First-principles data

HSE06 predicts that Ca substituting for La (site 1 of 2) in La2CoSi (R3m) (1 in 14) has a density of states within about 0.4 eV of the Fermi level of 0.640 states/eV per atom.